{"formula": "monoclinic ordered W0.5Mo0.5SSe", "sg": "Pm", "case": "(001)-plane biaxial strain: +3%", "xc": "r2SCAN+D3(BJ)", "hole mass (harmonic mean over directions) [m_e]": 0.663, "energy relative to the unstrained cell [meV/atom]": 26.34, "mean in-plane stress, positive in tension [GPa]": 7.153}
{"formula": "orthorhombic GeTeO4", "sg": "Cmmm", "case": "15 GPa", "xc": "GGA-PBE", "hole mass (harmonic mean over directions) [m_e]": 0.565}
{"formula": "SnSiO4", "sg": "C2", "case": "+2.4% biaxial strain in the (010) plane", "xc": "mBJ", "hole mass (harmonic mean over directions) [m_e]": 2.646}
{"formula": "GaIn4AlTe3Se3", "case": "nanosheet", "xc": "GGA-PBEsol", "remark": "doubtful", "hole mass (harmonic mean over directions) [m_e]": 3.003}
{"formula": "orthorhombic TiLi8GeO8", "sg": "Amm2", "case": "cell parameters taken from Li8SiGeO8", "xc": "PBEsol+U", "remark": "doubtful", "hole mass (harmonic mean over directions) [m_e]": 3.323}
{"formula": "monoclinic SnNa4O3", "sg": "Cc", "case": "(100)-plane biaxial strain: -0.8%", "xc": "GGA-PBEsol", "hole mass (harmonic mean over directions) [m_e]": 1.911, "energy relative to the unstrained cell [meV/atom]": 0.570, "mean in-plane stress, positive in tension [GPa]": -0.546}
{"formula": "monoclinic GaInO3", "sg": "Cm", "case": "+2% [010] uniaxial strain, lateral dimensions fixed", "xc": "GGA-PBE", "hole mass (harmonic mean over directions) [m_e]": 2.250}
{"formula": "MgCd3S2Se2", "sg": "P3m1", "xc": "PBE+D3(BJ)", "hole mass (harmonic mean over directions) [m_e]": 0.316}
{"formula": "orthorhombic In3B5N8", "sg": "Pmm2", "xc": "rev-vdW-DF2", "remark": "doubtful", "hole mass (harmonic mean over directions) [m_e]": 0.323}
{"formula": "trigonal ZrHf2S5Se", "sg": "P3m1", "case": "(0001)-plane biaxial strain: +1.5%", "xc": "PBE+D3(BJ)", "hole mass (harmonic mean over directions) [m_e]": 0.319, "energy relative to the unstrained cell [meV/atom]": 4.583, "mean in-plane stress, positive in tension [GPa]": 2.295}
{"formula": "orthorhombic ordered Cd0.25Zn0.75S0.5Te0.5", "sg": "Cmm2", "case": "under uniaxial strain of +1.5% in the [001] direction", "xc": "AM05", "hole mass (harmonic mean over directions) [m_e]": 0.226, "energy relative to the unstrained cell [meV/atom]": 0.627, "uniaxial stress, positive in tension [GPa]": 0.641}
{"formula": "tetragonal lithium manganese arsenate", "sg": "I-4", "case": "under uniaxial strain of +1.6% in the [001] direction", "xc": "GGA-PBE", "remark": "doubtful", "hole mass (harmonic mean over directions) [m_e]": 8.617}
{"formula": "hexagonal MgPbSSe", "sg": "P6_3mc", "xc": "rev-vdW-DF2", "hole mass (harmonic mean over directions) [m_e]": 0.702}
{"formula": "MoO3", "sg": "Pna21", "case": "+2.25% shear strain between [001] and [010]", "xc": "r²SCAN", "remark": "doubtful", "hole mass (harmonic mean over directions) [m_e]": 3.334}
{"formula": "orthorhombic TaPb2ScO6", "sg": "Amm2", "case": "(100)-plane biaxial strain: +4.5%", "xc": "GGA-PBE", "hole mass (harmonic mean over directions) [m_e]": 0.686, "mean in-plane stress, positive in tension [GPa]": 4.269}
{"formula": "monoclinic Zn3SiGe2N6", "sg": "C2/m", "xc": "DFT-LDA", "remark": "doubtful", "hole mass (harmonic mean over directions) [m_e]": 0.638}
{"formula": "CaCo2Se4", "sg": "Fd-3m", "xc": "TASK", "hole mass (harmonic mean over directions) [m_e]": 1.943}
{"formula": "orthorhombic Sn3SO6", "sg": "Cmcm", "case": "cell parameters taken from Pb3SO6", "xc": "DFT-LDA", "remark": "doubtful", "hole mass (harmonic mean over directions) [m_e]": 4.261}
{"formula": "trigonal ordered In0.625Al0.375N", "sg": "P3m1", "case": "(0001)-plane biaxial strain: +0.8%", "xc": "GGA-PBE", "hole mass (harmonic mean over directions) [m_e]": 0.278, "energy relative to the unstrained cell [meV/atom]": 1.325, "mean in-plane stress, positive in tension [GPa]": 2.147}
{"formula": "rhombohedral ZrMnO3", "sg": "R3c", "case": "biaxially strained by -3% in the (0001) plane, cell otherwise fixed", "xc": "GGA-PBE", "remark": "doubtful", "hole mass (harmonic mean over directions) [m_e]": 6.960}
{"formula": "ScGaAlN3", "sg": "P3m1", "xc": "GGA-PBEsol", "hole mass (harmonic mean over directions) [m_e]": 0.685}
{"formula": "monoclinic ordered Ge0.5Si0.5O2", "sg": "P2_1", "case": "applied [001]–[010] shear of +2.25%", "xc": "GGA-PBE", "remark": "doubtful", "hole mass (harmonic mean over directions) [m_e]": 2.857}
{"formula": "monoclinic Al3As3N8", "sg": "Pm", "xc": "rev-vdW-DF2", "remark": "doubtful", "hole mass (harmonic mean over directions) [m_e]": 1.644}
{"formula": "rhombohedral Sn3ZrS8", "sg": "R-3m", "case": "(0001)-plane biaxial strain: +1.5%", "xc": "GGA-PBEsol", "remark": "doubtful", "hole mass (harmonic mean over directions) [m_e]": 1.021}